Relaxed structures from a DFT study of Gd on Al's site in Al7BN8 (Cm)

They can include metastable forms and reference structures, such as a clean host or a free molecule. Learned potentials proposed many of the starting structures, and made any amorphous part.

A periodic cell (Al41B6GdN48, charge -1, atomic moments summing to 0.4 μB), relaxed in r2SCAN with forces of up to 0.29 eV/Å left:
96
Lattice="9.7657 0 0.0055 4.8829 -9.1373 0.0027 -0.0177 0 -10.5579" pbc="T T T"
N 8.003 -9.135 -10.52
Al 4.855 -3.034 -10.532
N 7.998 -3.02 -10.518
Al 9.87 -3.032 -10.504
Al 4.988 0.001 -10.54
N 5.565 -7.62 -9.897
Al 7.419 -7.54 -9.773
N 10.349 -7.579 -9.687
Al 12.215 -7.571 -9.695
Al 2.481 -4.602 -9.671
N 10.36 -4.592 -9.637
N 5.49 -4.544 -9.626
Al 7.375 -4.527 -9.646
Al 2.471 -1.463 -9.592
N 5.466 -1.534 -9.61
Al 7.35 -1.537 -9.626
N 10.35 -1.467 -9.584
N 7.914 -7.32 -8.025
Al 9.759 -7.554 -7.908
N 3.038 -4.714 -7.851
Al 9.808 -4.59 -7.867
Gd 5.128 -7.68 -7.771
N 12.619 -7.481 -7.85
Al 4.948 -4.503 -7.841
N 7.914 -4.302 -7.801
Al 9.787 -1.662 -7.818
N 7.893 -1.592 -7.778
Al 4.942 -1.487 -7.833
N 3.036 -1.489 -7.709
N 10.333 -9.084 -6.997
Al 12.179 -9.09 -6.971
N 10.548 -6.08 -7.02
B 12.172 -6.127 -7.049
Al 7.422 -5.917 -6.968
N 10.42 -3.14 -6.967
N 5.701 -2.971 -6.998
B 7.335 -3 -6.995
Al 2.486 -3.178 -6.941
N 5.61 -5.82 -6.811
N 0.929 -0.404 -6.768
B 2.367 -0.546 -6.673
N 12.72 -6.119 -5.516
N 7.873 -3.036 -5.392
Al 9.919 -6.106 -5.251
N 2.999 -0.121 -5.328
Al 4.893 -0.009 -5.255
N 12.881 -9.129 -5.248
N 8.045 -6.093 -5.238
Al 4.834 -6.033 -5.166
N 3.129 -3.111 -5.217
Al 9.771 -3.1 -5.247
Al 5.012 -3.04 -5.243
Al 0.091 -0.097 -5.129
N 10.391 -7.653 -4.351
N 5.507 -7.623 -4.399
Al 7.384 -7.601 -4.382
Al 7.382 -4.595 -4.354
Al 12.293 -7.589 -4.322
Al 2.537 -4.645 -4.297
N 10.409 -4.576 -4.331
N 5.518 -4.535 -4.309
Al 2.487 -1.659 -4.261
N 10.371 -1.636 -4.27
N 5.498 -1.5 -4.337
Al 7.372 -1.498 -4.349
Al 4.925 -7.586 -2.605
Al 9.852 -7.612 -2.577
Al 4.902 -4.554 -2.576
Al 9.865 -4.572 -2.564
Al 4.957 -1.543 -2.555
N 12.784 -7.864 -2.463
N 7.934 -7.494 -2.539
N 7.946 -4.671 -2.535
N 3.045 -1.634 -2.466
Al 9.809 -1.539 -2.531
N 7.906 -1.434 -2.508
N 3.007 -4.312 -2.428
N 5.73 -6.058 -1.782
Al 12.317 -6.093 -1.801
B 7.36 -6.037 -1.751
N 0.654 0 -1.77
Al 7.376 -9.12 -1.699
N 10.46 -6.095 -1.742
N 5.534 -3.053 -1.684
Al 7.372 -3.063 -1.69
B 2.455 -3.013 -1.663
N 10.576 -3.032 -1.679
N 5.695 -0.019 -1.726
B 7.333 -0.032 -1.706
N 7.899 -6.014 -0.226
N 2.975 -3.007 -0.057
N 7.861 -0.02 -0.107
Al 9.759 0 -0.056
Al 5.013 -6.054 -0.049
Al 9.786 -6.074 -0.039
N 12.904 -6.08 -0.024

A periodic cell (Al41B6GdN48, charge +1, atomic moments summing to 0.8 μB), relaxed in r2SCAN with forces of up to 0.39 eV/Å left:
96
Lattice="9.7657 0 0.0055 4.8829 -9.1373 0.0027 -0.0177 0 -10.5579" pbc="T T T"
Al 4.87 -3.033 -10.554
N 3.128 -0.015 -10.552
N 12.891 -6.088 -10.541
N 8.019 -3.034 -10.535
Al 9.893 -3.046 -10.531
N 5.543 -7.636 -9.832
Al 7.393 -7.635 -9.7
N 10.295 -7.585 -9.657
Al 12.152 -7.566 -9.741
Al 2.488 -4.596 -9.656
Al 7.363 -4.525 -9.655
Al 7.374 -1.544 -9.662
N 10.374 -4.597 -9.638
N 5.48 -4.536 -9.638
Al 2.492 -1.488 -9.645
N 5.5 -1.537 -9.64
N 10.369 -1.483 -9.625
Al 9.778 -7.619 -7.864
Al 9.816 -4.566 -7.876
Al 4.958 -4.518 -7.856
Al 9.837 -1.637 -7.856
Al 4.959 -1.514 -7.874
Gd 4.904 -7.708 -7.772
N 7.843 -7.733 -7.801
N 12.445 -7.431 -7.822
N 3.028 -4.702 -7.808
N 7.922 -4.413 -7.813
N 7.93 -1.614 -7.813
N 3.074 -1.433 -7.8
N 10.363 -9.127 -6.99
N 10.529 -6.074 -6.998
Al 7.407 -6.043 -6.961
B 12.143 -6.033 -6.993
Al 2.505 -3.063 -6.977
B 7.334 -3.054 -6.988
N 10.433 -3.108 -6.98
N 5.724 -3.001 -7.014
Al 7.287 -0.06 -6.955
N 5.598 -5.899 -6.886
N 0.963 -0.293 -6.858
B 2.503 -0.137 -6.926
N 12.748 -6.089 -5.408
N 7.874 -3.047 -5.407
N 3.02 -0.026 -5.365
N 12.929 -9.13 -5.284
N 3.151 -3.053 -5.259
Al 9.772 -3.076 -5.268
Al 5.028 -3.031 -5.256
N 8.033 -6.089 -5.236
Al 9.893 -6.094 -5.225
Al 4.889 -6.027 -5.221
Al 0.154 -0.069 -5.166
Al 4.89 -0.001 -5.247
N 5.501 -7.59 -4.388
Al 7.393 -7.587 -4.369
N 10.402 -7.642 -4.355
Al 12.275 -7.639 -4.367
Al 7.384 -4.596 -4.355
Al 2.503 -4.533 -4.36
N 5.526 -1.491 -4.355
Al 7.398 -1.498 -4.364
N 5.51 -4.55 -4.322
N 10.396 -4.554 -4.342
Al 2.513 -1.58 -4.345
N 10.394 -1.609 -4.314
Al 4.974 -7.619 -2.589
Al 9.847 -7.6 -2.579
Al 9.852 -4.578 -2.571
Al 4.962 -4.527 -2.569
Al 4.974 -1.531 -2.579
Al 9.846 -1.543 -2.561
N 12.821 -7.737 -2.531
N 7.93 -7.488 -2.527
N 7.938 -4.684 -2.521
N 3.05 -4.436 -2.518
N 3.059 -1.659 -2.516
N 7.933 -1.394 -2.525
N 5.716 -6.068 -1.779
N 0.671 -0.016 -1.768
N 10.602 -9.13 -1.743
B 12.225 -9.134 -1.737
B 7.345 -6.073 -1.736
N 10.44 -6.092 -1.718
Al 12.278 -6.084 -1.718
N 10.604 -3.053 -1.717
B 2.469 -3.044 -1.714
N 5.557 -3.03 -1.7
Al 7.394 -3.043 -1.702
Al 2.509 -0.006 -1.719
N 12.749 -9.127 -0.127
N 7.87 -6.063 -0.142
N 2.99 -3.042 -0.115
Al 0.007 -0.009 -0.066
Al 5.029 -6.068 -0.031
Al 9.75 -6.069 -0.021
Al 5.005 -0.013 -0.001

A periodic cell (Al41B6GdN48), relaxed in r2SCAN with forces of up to 0.30 eV/Å left:
96
Lattice="9.7657 0 0.0055 4.8829 -9.1373 0.0027 -0.0177 0 -10.5579" pbc="T T T"
Al 5.002 -6.126 -10.535
N 12.901 -6.093 -10.542
Al 9.746 -6.016 -10.536
Al 4.864 -3.124 -10.537
N 8.019 -3.049 -10.542
Al 9.886 -3.015 -10.532
N 2.999 -0.004 -10.52
Al 9.672 -0.002 -10.463
N 7.82 -0.002 -10.219
Al 2.487 -4.592 -9.655
Al 7.369 -4.551 -9.652
N 5.473 -7.63 -9.599
Al 7.344 -7.647 -9.626
N 5.498 -4.611 -9.64
N 10.383 -4.53 -9.64
Al 2.463 -1.497 -9.627
N 10.356 -1.51 -9.596
Al 12.299 -7.494 -9.486
N 10.436 -7.321 -9.482
N 5.557 -1.818 -9.484
Al 7.418 -1.646 -9.489
Al 4.961 -4.596 -7.864
Al 9.847 -4.546 -7.862
N 7.912 -7.741 -7.779
Al 4.961 -7.594 -7.823
Al 9.827 -7.572 -7.797
N 3.045 -4.681 -7.81
N 7.93 -4.463 -7.809
Al 4.947 -1.57 -7.8
Al 9.844 -1.547 -7.819
N 3.032 -1.403 -7.781
N 12.821 -7.423 -7.683
N 7.938 -1.721 -7.686
N 5.55 -6.086 -6.97
Al 7.38 -6.088 -6.977
B 12.234 -6.067 -6.958
N 10.596 -6.038 -6.976
Al 2.497 -3.055 -6.979
N 5.715 -3.103 -6.979
B 7.352 -3.078 -6.96
N 10.432 -3.054 -6.967
N 0.819 -0.001 -7.005
B 2.452 -0.003 -6.995
N 5.545 -0.002 -7.036
Al 7.387 -0.003 -7.01
N 12.761 -6.048 -5.38
N 7.878 -3.097 -5.381
N 2.98 -0.004 -5.405
Al 4.887 -6.09 -5.264
Al 9.87 -6.038 -5.272
Al 4.987 -3.104 -5.275
Al 9.77 -3.052 -5.26
Al 0.112 -0.002 -5.263
Al 4.876 -0.002 -5.322
N 8.001 -0.003 -5.274
N 8.003 -6.088 -5.244
N 3.12 -3.056 -5.247
N 10.367 -7.6 -4.46
Al 12.241 -7.61 -4.467
N 5.483 -1.542 -4.462
Al 7.358 -1.534 -4.469
N 5.496 -7.601 -4.361
Al 7.367 -7.593 -4.384
Al 2.484 -1.552 -4.387
N 10.379 -1.54 -4.358
N 5.491 -4.605 -4.323
Al 7.368 -4.614 -4.342
Al 2.485 -4.531 -4.346
N 10.373 -4.537 -4.32
Al 9.799 -7.552 -2.711
Al 4.917 -1.592 -2.712
N 12.809 -7.752 -2.623
Al 4.965 -7.635 -2.589
Al 4.949 -4.564 -2.558
Al 9.832 -4.577 -2.555
Al 9.847 -1.506 -2.587
N 7.928 -1.394 -2.625
N 7.906 -7.513 -2.534
N 7.913 -4.691 -2.5
N 3.033 -4.457 -2.507
N 3.021 -1.644 -2.533
B 7.266 -0.005 -2.333
N 5.813 -0.002 -2.225
N 5.702 -6.1 -1.735
B 7.332 -6.079 -1.7
N 10.414 -6.128 -1.716
Al 12.26 -6.125 -1.697
B 2.452 -3.053 -1.708
N 5.532 -3.015 -1.717
Al 7.377 -3.019 -1.698
N 10.583 -3.038 -1.733
N 0.584 -0.002 -1.674
Al 2.439 -0.005 -1.684
N 7.87 -6.098 -0.132
N 2.989 -3.044 -0.133
Gd 5.282 0 -0.071

A periodic cell (Al41B6GdN48, charge +2, atomic moments summing to 1.5 μB), relaxed in r2SCAN with forces of up to 0.18 eV/Å left:
96
Lattice="9.7657 0 0.0055 4.8829 -9.1373 0.0027 -0.0177 0 -10.5579" pbc="T T T"
N 8.021 -3.061 -10.551
Al 4.891 -9.136 -10.465
Gd 10.112 -9.132 -10.511
Al 5.007 -6.119 -10.541
Al 9.891 -3.019 -10.541
N 3.007 0 -10.505
N 12.75 -9.135 -10.092
N 5.463 -7.623 -9.587
Al 7.336 -7.634 -9.615
Al 2.478 -4.58 -9.649
N 5.49 -4.607 -9.635
Al 7.358 -4.559 -9.647
N 10.376 -4.532 -9.634
Al 2.456 -1.504 -9.615
N 10.347 -1.514 -9.586
Al 12.321 -7.404 -9.451
N 10.444 -7.28 -9.463
N 5.559 -1.847 -9.473
Al 7.434 -1.729 -9.46
Al 4.951 -4.602 -7.861
Al 9.834 -4.536 -7.858
N 7.903 -7.737 -7.777
Al 4.979 -7.597 -7.8
Al 9.793 -7.579 -7.757
N 3.037 -4.692 -7.806
N 7.921 -4.448 -7.803
Al 4.913 -1.561 -7.765
Al 9.861 -1.539 -7.798
N 3.024 -1.405 -7.781
N 12.832 -7.438 -7.669
N 7.946 -1.7 -7.678
N 5.703 -9.136 -6.989
B 7.326 -9.136 -6.971
N 5.545 -6.08 -6.964
Al 7.373 -6.077 -6.966
B 12.231 -6.053 -6.951
N 10.597 -6.044 -6.983
Al 2.49 -3.062 -6.97
N 5.714 -3.091 -6.985
B 7.346 -3.088 -6.955
N 10.428 -3.056 -6.963
N 5.538 -0.001 -7.03
Al 7.381 -0.001 -6.978
N 12.751 -6.05 -5.384
N 7.866 -3.091 -5.389
N 2.976 -0.001 -5.403
Al 4.883 -6.087 -5.259
Al 4.983 -3.088 -5.253
Al 9.764 -3.051 -5.258
Al 4.868 -0.001 -5.297
N 7.996 -0.001 -5.257
N 8.005 -6.091 -5.243
Al 9.866 -6.051 -5.25
N 3.122 -3.049 -5.245
Al 0.11 -0.001 -5.249
Al 12.241 -7.607 -4.451
Al 7.358 -1.533 -4.455
N 5.488 -7.596 -4.355
Al 7.36 -7.59 -4.376
N 10.367 -7.612 -4.426
Al 2.477 -1.549 -4.379
N 5.484 -1.527 -4.428
N 10.37 -1.543 -4.353
N 5.49 -4.6 -4.33
Al 7.365 -4.618 -4.342
Al 2.483 -4.523 -4.344
N 10.374 -4.537 -4.33
Al 9.795 -7.553 -2.674
Al 4.912 -1.586 -2.676
N 12.802 -7.767 -2.594
Al 4.966 -7.634 -2.587
Al 4.947 -4.564 -2.566
Al 9.829 -4.574 -2.565
Al 9.849 -1.504 -2.585
N 7.919 -1.374 -2.597
N 7.902 -7.502 -2.521
N 7.912 -4.69 -2.502
N 3.03 -4.451 -2.503
N 3.018 -1.638 -2.524
B 7.256 -0.003 -2.335
N 5.812 0 -2.095
N 5.697 -6.099 -1.736
B 7.326 -6.089 -1.715
N 10.409 -6.117 -1.706
Al 12.25 -6.111 -1.704
B 2.443 -3.052 -1.719
N 5.527 -3.021 -1.707
Al 7.368 -3.031 -1.707
N 10.581 -3.037 -1.735
N 0.592 0 -1.669
Al 2.452 -0.001 -1.689
N 7.858 -6.1 -0.122
N 2.974 -3.039 -0.125
N 12.921 -6.077 0.008
Al 9.737 -5.984 0.001
Al 4.856 -3.153 0.002

A periodic cell (Al41B6GdN48, charge -2), relaxed in r2SCAN with forces of up to 0.28 eV/Å left:
96
Lattice="9.7657 0 0.0055 4.8829 -9.1373 0.0027 -0.0177 0 -10.5579" pbc="T T T"
Al 14.582 -9.132 -10.493
Al 4.976 -6.101 -10.535
N 12.874 -6.095 -10.528
Al 9.736 -6.022 -10.54
Al 4.853 -3.103 -10.542
N 7.992 -3.032 -10.531
Al 9.859 -3.027 -10.532
N 12.734 -9.132 -10.197
Al 7.343 -7.632 -9.69
Al 2.459 -1.496 -9.691
N 5.47 -7.613 -9.623
Al 2.471 -4.598 -9.632
N 5.479 -4.591 -9.627
Al 7.352 -4.528 -9.629
N 10.365 -4.535 -9.624
N 10.352 -1.513 -9.62
Al 12.293 -7.503 -9.481
N 10.437 -7.328 -9.477
N 5.555 -1.795 -9.482
Al 7.411 -1.624 -9.484
N 7.901 -7.718 -7.853
Al 4.952 -4.583 -7.851
N 3.021 -1.41 -7.856
Al 4.95 -7.585 -7.846
Al 9.814 -7.576 -7.793
N 3.035 -4.674 -7.788
N 7.919 -4.453 -7.786
Al 9.835 -4.541 -7.849
Al 4.934 -1.548 -7.798
Al 9.833 -1.54 -7.842
N 12.811 -7.413 -7.678
N 7.928 -1.714 -7.681
N 5.665 -9.13 -7.052
B 7.328 -9.132 -7.077
N 10.411 -9.131 -6.996
Al 12.256 -9.132 -6.984
N 5.546 -6.084 -6.976
Al 7.381 -6.107 -6.968
N 10.587 -6.032 -6.97
N 5.704 -3.091 -6.972
Al 2.498 -3.019 -6.969
N 10.43 -3.04 -6.974
B 12.237 -6.054 -6.945
B 7.354 -3.073 -6.948
N 7.824 -9.131 -5.611
N 12.772 -6.031 -5.38
N 7.89 -3.096 -5.383
Al 5.028 -9.131 -5.272
N 12.903 -9.133 -5.264
Al 4.906 -6.093 -5.255
Al 9.865 -6.037 -5.259
Al 4.983 -3.088 -5.261
Al 9.79 -3.032 -5.252
Al 9.693 -9.131 -5.245
N 7.999 -6.116 -5.229
N 3.117 -3.009 -5.23
N 10.395 -7.577 -4.457
Al 12.255 -7.598 -4.452
N 5.513 -1.547 -4.459
Al 7.373 -1.53 -4.452
N 5.527 -7.599 -4.368
N 10.41 -1.526 -4.366
Al 7.435 -7.704 -4.319
N 5.488 -4.598 -4.322
Al 7.369 -4.621 -4.332
Al 2.487 -4.504 -4.334
N 10.372 -4.528 -4.32
Al 2.552 -1.42 -4.322
Al 9.695 -7.65 -2.734
Al 4.813 -1.476 -2.736
N 12.86 -7.745 -2.627
Al 5.02 -7.61 -2.589
Al 9.806 -4.605 -2.551
Al 4.925 -4.52 -2.553
Al 9.905 -1.517 -2.586
N 7.98 -1.383 -2.626
N 7.895 -4.608 -2.498
N 3.015 -4.518 -2.498
N 7.829 -7.27 -2.432
N 2.945 -1.857 -2.437
B 12.214 -9.132 -2.33
N 10.786 -9.132 -2.19
Al 7.419 -9.132 -1.864
N 5.515 -9.131 -1.694
N 10.387 -6.176 -1.726
Al 12.241 -6.165 -1.701
N 5.663 -6.035 -1.717
B 7.317 -6.006 -1.686
B 2.434 -3.123 -1.689
N 10.548 -3.09 -1.713
Al 7.357 -2.961 -1.705
N 5.505 -2.949 -1.727
Gd 10.15 -9.129 -0.093
N 7.862 -6.039 -0.094
N 2.979 -3.086 -0.097
N 7.888 -9.133 -0.037

A periodic cell (Al41B6GdN48, charge -4), relaxed in r2SCAN with forces of up to 0.25 eV/Å left:
96
Lattice="9.7657 0 0.0055 4.8829 -9.1373 0.0027 -0.0177 0 -10.5579" pbc="T T T"
Al 4.974 -6.103 -10.53
N 12.882 -6.137 -10.494
Al 9.765 -6.033 -10.518
Al 4.884 -3.103 -10.521
N 8 -3.002 -10.496
Al 9.857 -3.035 -10.527
Al 7.324 -7.629 -9.679
Al 2.442 -1.509 -9.682
N 5.449 -7.628 -9.642
Al 2.482 -4.637 -9.6
N 5.488 -4.602 -9.609
Al 7.364 -4.501 -9.595
N 10.373 -4.535 -9.608
N 10.329 -1.509 -9.639
Al 12.358 -7.697 -9.488
N 10.478 -7.349 -9.484
N 5.596 -1.786 -9.489
Al 7.476 -1.44 -9.491
N 7.93 -7.731 -7.863
Al 4.877 -7.638 -7.861
Al 9.757 -1.5 -7.858
N 3.05 -1.411 -7.866
Al 9.866 -7.572 -7.794
N 3.034 -4.622 -7.763
Al 4.943 -4.608 -7.832
N 7.921 -4.516 -7.758
Al 9.828 -4.53 -7.831
Al 4.985 -1.564 -7.798
N 12.781 -7.265 -7.638
N 7.895 -1.873 -7.641
Al 7.442 0.001 -7.173
N 0.823 0 -7.051
B 2.476 -0.001 -7.089
Al 7.379 -6.155 -6.954
N 5.541 -6.126 -6.981
N 5.691 -3.131 -6.951
Al 2.495 -2.984 -6.956
N 10.423 -3.011 -6.979
N 5.56 0.001 -7.008
N 10.574 -6.006 -6.949
B 12.241 -6.003 -6.924
B 7.356 -3.134 -6.925
N 2.981 -0.001 -5.634
Al 4.908 -6.106 -5.252
N 12.775 -6.015 -5.339
N 7.893 -3.122 -5.34
Al 0.157 0.001 -5.284
Al 4.854 0 -5.273
N 8.037 0 -5.336
N 8.003 -6.142 -5.207
Al 9.87 -6.045 -5.241
Al 4.987 -3.093 -5.243
N 3.12 -2.995 -5.209
Al 9.791 -3.031 -5.25
N 5.548 -7.606 -4.368
N 10.409 -7.588 -4.447
Al 12.281 -7.633 -4.434
N 5.525 -1.549 -4.449
Al 7.398 -1.504 -4.436
N 10.43 -1.531 -4.367
Al 7.463 -7.753 -4.288
N 5.5 -4.61 -4.308
Al 7.383 -4.639 -4.308
Al 2.502 -4.498 -4.31
N 10.383 -4.528 -4.305
Al 2.579 -1.385 -4.291
Al 9.76 -7.645 -2.703
Al 4.876 -1.494 -2.704
N 12.872 -7.706 -2.621
Al 5.007 -7.61 -2.599
Al 9.893 -1.528 -2.597
N 7.993 -1.436 -2.623
N 7.919 -4.628 -2.469
Al 9.829 -4.6 -2.534
N 3.037 -4.511 -2.472
Al 4.946 -4.539 -2.538
N 7.883 -7.276 -2.406
N 2.998 -1.862 -2.41
N 5.851 -0.001 -2.128
Al 2.535 -0.001 -1.9
B 7.404 -0.002 -1.92
N 10.416 -6.154 -1.707
Al 12.273 -6.173 -1.68
N 5.695 -6.051 -1.705
B 7.356 -6.016 -1.666
B 2.473 -3.123 -1.667
N 10.579 -3.086 -1.702
N 5.534 -2.985 -1.709
Al 7.389 -2.967 -1.681
N 0.654 0.001 -1.739
N 7.796 -0.001 -0.378
N 7.881 -6.033 -0.067
N 2.999 -3.103 -0.069
Gd 5.171 0 -0.059
Al 14.589 -9.136 0.002
N 2.938 0 -0.044

A periodic cell (Al41B6GdN48, charge -3, atomic moments summing to 0.5 μB), relaxed in r2SCAN with forces of up to 0.29 eV/Å left:
96
Lattice="9.7657 0 0.0055 4.8829 -9.1373 0.0027 -0.0177 0 -10.5579" pbc="T T T"
N 7.833 -9.135 -10.528
Al 14.609 -9.134 -10.5
Al 4.962 -6.094 -10.538
N 12.862 -6.103 -10.528
Al 9.726 -6.042 -10.544
Al 4.844 -3.09 -10.547
N 7.98 -3.03 -10.532
Al 9.845 -3.037 -10.534
N 12.763 -9.135 -10.191
Al 7.331 -7.63 -9.677
Al 2.447 -1.502 -9.679
N 5.46 -7.599 -9.619
Al 2.458 -4.606 -9.641
N 5.466 -4.583 -9.628
Al 7.34 -4.527 -9.639
N 10.351 -4.548 -9.626
N 10.342 -1.532 -9.615
Al 12.277 -7.522 -9.49
N 10.42 -7.36 -9.497
N 5.539 -1.769 -9.502
Al 7.395 -1.61 -9.494
Al 4.936 -4.577 -7.854
Al 9.82 -4.553 -7.852
N 7.891 -7.713 -7.839
Al 4.936 -7.585 -7.848
Al 9.803 -7.589 -7.813
N 3.02 -4.681 -7.793
N 7.904 -4.452 -7.791
Al 4.922 -1.541 -7.817
Al 9.817 -1.545 -7.844
N 3.009 -1.419 -7.843
N 12.797 -7.419 -7.679
N 7.912 -1.714 -7.683
N 5.657 -9.133 -7.055
B 7.325 -9.136 -7.064
N 10.403 -9.133 -7.003
Al 12.243 -9.135 -6.981
N 5.529 -6.078 -6.98
Al 7.365 -6.103 -6.971
N 10.569 -6.045 -6.97
N 5.687 -3.083 -6.973
N 10.411 -3.051 -6.977
Al 2.482 -3.029 -6.973
B 12.218 -6.066 -6.945
B 7.336 -3.066 -6.948
N 7.829 -9.135 -5.602
N 12.751 -6.042 -5.38
N 7.869 -3.09 -5.384
Al 5.014 -9.134 -5.273
Al 9.697 -9.134 -5.254
N 12.889 -9.135 -5.262
Al 4.886 -6.091 -5.257
Al 4.969 -3.077 -5.254
Al 9.77 -3.04 -5.254
N 7.988 -6.106 -5.242
Al 9.852 -6.054 -5.25
N 3.106 -3.025 -5.245
N 5.522 -7.595 -4.397
N 10.376 -7.59 -4.443
Al 12.242 -7.609 -4.424
N 5.495 -1.541 -4.445
Al 7.361 -1.524 -4.425
N 10.403 -1.534 -4.395
Al 7.415 -7.693 -4.327
N 5.474 -4.595 -4.326
Al 7.355 -4.621 -4.333
Al 2.474 -4.509 -4.334
N 10.358 -4.535 -4.322
Al 2.531 -1.439 -4.329
Al 9.665 -7.756 -2.695
Al 4.782 -1.375 -2.699
N 12.953 -7.726 -2.638
Al 5.1 -7.602 -2.593
Al 4.912 -4.49 -2.552
Al 9.985 -1.53 -2.588
N 8.073 -1.407 -2.638
N 7.777 -7.23 -2.485
N 7.885 -4.593 -2.503
Al 9.794 -4.64 -2.55
N 3.005 -4.539 -2.501
N 2.893 -1.902 -2.489
B 12.351 -9.135 -2.352
N 10.967 -9.135 -2.233
Al 7.52 -9.134 -1.842
N 5.559 -9.133 -1.692
N 10.38 -6.212 -1.725
Al 12.243 -6.196 -1.709
N 5.657 -6.002 -1.713
B 7.297 -5.995 -1.722
B 2.414 -3.138 -1.722
N 10.542 -3.127 -1.707
N 5.498 -2.917 -1.726
Al 7.36 -2.936 -1.714
Gd 10.122 -9.133 -0.179
N 7.853 -6.04 -0.096
N 2.97 -3.092 -0.098

A periodic cell (Al41B6GdN48, charge -1, atomic moments summing to 0.4 μB), relaxed in r2SCAN:
96
Lattice="9.7657 0 0.0055 4.8829 -9.1373 0.0027 -0.0177 0 -10.5579" pbc="T T T"
Al 14.564 -9.131 -10.475
Al 4.987 -6.11 -10.536
N 12.885 -6.09 -10.538
Al 9.74 -6.019 -10.537
Al 4.857 -3.105 -10.539
N 8.003 -3.037 -10.541
Al 9.87 -3.015 -10.533
N 12.713 -9.132 -10.2
Al 7.343 -7.635 -9.659
Al 2.46 -1.491 -9.662
N 5.471 -7.618 -9.612
Al 2.476 -4.593 -9.644
N 5.486 -4.597 -9.638
Al 7.358 -4.534 -9.641
N 10.371 -4.528 -9.636
N 10.354 -1.506 -9.609
Al 12.297 -7.491 -9.481
N 10.437 -7.329 -9.484
N 5.555 -1.795 -9.487
Al 7.415 -1.635 -9.484
Al 4.956 -4.585 -7.861
Al 9.841 -4.54 -7.859
N 7.907 -7.726 -7.82
Al 4.954 -7.585 -7.836
Al 9.822 -7.57 -7.797
N 3.04 -4.674 -7.8
N 7.924 -4.453 -7.797
Al 4.941 -1.555 -7.799
Al 9.836 -1.54 -7.833
N 3.026 -1.401 -7.823
N 12.815 -7.413 -7.678
N 7.932 -1.714 -7.681
N 5.68 -9.13 -7.032
B 7.328 -9.132 -7.037
N 10.417 -9.131 -7.011
Al 12.26 -9.132 -6.995
N 5.547 -6.08 -6.974
Al 7.38 -6.093 -6.976
B 12.234 -6.056 -6.951
N 10.589 -6.03 -6.971
N 5.706 -3.094 -6.974
B 7.353 -3.071 -6.954
Al 2.497 -3.033 -6.979
N 10.43 -3.044 -6.972
N 7.835 -9.132 -5.523
N 12.766 -6.035 -5.38
N 7.884 -3.093 -5.384
Al 5.011 -9.131 -5.27
Al 9.722 -9.132 -5.274
N 12.894 -9.132 -5.267
Al 4.897 -6.088 -5.261
Al 9.867 -6.031 -5.266
Al 4.984 -3.094 -5.268
Al 9.78 -3.038 -5.258
N 7.999 -6.098 -5.239
N 3.117 -3.028 -5.241
N 10.382 -7.58 -4.46
Al 12.247 -7.599 -4.46
N 5.5 -1.545 -4.461
Al 7.365 -1.529 -4.463
N 5.511 -7.596 -4.365
Al 7.401 -7.64 -4.355
Al 2.518 -1.486 -4.359
N 10.393 -1.528 -4.362
N 5.489 -4.599 -4.324
Al 7.368 -4.613 -4.337
Al 2.486 -4.513 -4.339
N 10.373 -4.526 -4.321
Al 9.751 -7.596 -2.722
Al 4.867 -1.53 -2.724
N 12.831 -7.748 -2.626
Al 4.986 -7.62 -2.59
Al 9.82 -4.588 -2.553
Al 4.937 -4.538 -2.555
Al 9.87 -1.506 -2.587
N 7.95 -1.38 -2.627
N 7.863 -7.374 -2.473
N 7.905 -4.644 -2.5
N 3.024 -4.483 -2.502
N 2.979 -1.752 -2.478
B 12.174 -9.133 -2.329
N 10.734 -9.132 -2.193
Al 7.361 -9.132 -1.758
N 5.486 -9.131 -1.682
N 5.68 -6.066 -1.727
B 7.326 -6.051 -1.699
N 10.399 -6.148 -1.72
Al 12.247 -6.141 -1.702
B 2.443 -3.075 -1.701
N 10.564 -3.058 -1.724
N 5.517 -2.977 -1.722
Al 7.364 -2.987 -1.705
Gd 10.157 -9.131 -0.075
N 7.864 -6.063 -0.111
N 2.981 -3.062 -0.115
N 7.902 -9.132 0.002
